1. RbBeSb in P4/nmm, No. 129: r²SCAN calculated density 4.27 g/cm³, formation energy ΔEcp relative to the most competing phases 154 meV/atom, cohesion energy 2.60 eV per atom
2. Sr₃WP₄ in P2₁/c, No. 14: r²SCAN calculated density 4.29 g/cm³, formation energy ΔEcp relative to the most competing phases 24 meV/atom, cohesion energy 4.38 eV per atom
3. CaTiC in P4/nmm, No. 129: r²SCAN calculated density 2.76 g/cm³, formation energy ΔEcp relative to the most competing phases 432 meV/atom, cohesion energy 5.02 eV per atom, N(EF) 0.45 per eV per atom
4. V8Mn5Al3 in R3m: r²SCAN calculated density 5.74 g/cm³, cohesion energy 4.25 eV per atom, N(EF) 0.79 per eV per atom
5. MnIr2O5 in C2/c: r2SCAN+U calculated density 9.74 g/cm³, formation energy ΔEcp relative to the most competing phases 184 meV/atom, N(EF) 0.26 per eV per atom
6. CeTiGe₂ in Pbcm, No. 57: r²SCAN calculated density 6.58 g/cm³, formation energy ΔEcp relative to the most competing phases 250 meV/atom, cohesion energy 4.64 eV per atom, N(EF) 0.61 per eV per atom
7. TlBiO4 in P21/c: r²SCAN calculated density 9.27 g/cm³, formation energy ΔEcp relative to the most competing phases 42 meV/atom, cohesion energy 3.46 eV per atom
8. YTaN in Cmcm, No. 63: r²SCAN calculated density 9.67 g/cm³, formation energy ΔEcp relative to the most competing phases 182 meV/atom, cohesion energy 6.75 eV per atom, N(EF) 0.41 per eV per atom
9. MnFe₂S₄ in I4̄, No. 82: r²SCAN calculated density 3.28 g/cm³, cohesion energy 4.15 eV per atom
10. CaMnHf₂Se₆ in C2/m, No. 12: r²SCAN calculated density 5.87 g/cm³, formation energy ΔEcp relative to the most competing phases 27 meV/atom, cohesion energy 4.88 eV per atom
11. LiSi2N3 in Cc: r²SCAN calculated density 3.08 g/cm³, formation energy ΔEcp relative to the most competing phases 89 meV/atom, cohesion energy 5.45 eV per atom
12. Rb₇InGe₈Te₁₂ in R3, No. 146, treated as non-magnetic: r2SCAN+rVV10 calculated density 4.66 g/cm³, cohesion energy 3.02 eV per atom